DFT results

compound & space group & method & result \\
\hline
orthorhombic Al$_2$TaTi$_5$ & No. 55 & r2SCAN & minimum Ti–Al interatomic distance 2.85 Å; minimum Ti–Ta interatomic distance 2.85 Å; distance between nearest titanium atoms 2.86 Å \\
cubic GaPdFeTi & No. 216 & r2SCAN & bare plasma frequency ω$_{pl}$ 3.10 eV; Fermi velocity v$_F$ (rms) 3.52 ×10⁵ m/s; λ × ρ$_0$ 18.7 ×10⁻¹⁶ Ω m² \\
trigonal Cu$_2$YCeSi$_2$ & No. 164 & r2SCAN & unscreened intraband plasma energy 2.29 eV; smallest principal value of unscreened ħω_p 1.23 eV; lowest bulk plasmon energy 14.47 eV; localised surface plasmon Q factor (−ε$_1$/ε$_2$) for 633 nm light 0.20; percentage of solar radiation absorbed by an opaque slab 48 %; visible light transmission (VLT) through a 10 nm film 37 % \\
monoclinic CrNa$_3$H$_7$ & No. 8 & r2SCAN & effective mass of holes at 15° to the ab-plane normal 16 m_0; hole effective mass m$_h$* at 15° from [100] 21 m_0 \\
hexagonal ZnBaGe & No. 194 & r2SCAN & minimum Zn–Ge interatomic distance 2.55 Å; minimum Ba–Ge interatomic distance 3.53 Å; minimum Ba–Zn interatomic distance 3.53 Å \\
monoclinic Ga$_3$InSr$_3$ & No. 12 & r2SCAN & In-site V$_{zz}$ -2.86 ×10²¹ V/m²; η of the EFG at In 0.66; magnitude of the In quadrupole coupling constant 53.3 MHz; maximum indium nuclear quadrupole resonance (NQR) frequency 8.57 MHz \\
monoclinic Gd$_2$Ba$_2$Si$_4$O$_{13}$ & No. 15 & r2SCAN & splitting between the top valence band and the next same-spin band 0.00 eV \\
tetragonal Mg$_5$Ge$_3$ & No. 140 & r2SCAN & colour parameter L* 80; CIE a* 3; CIE b* -6; chroma (C*$_{ab}$) 7 \\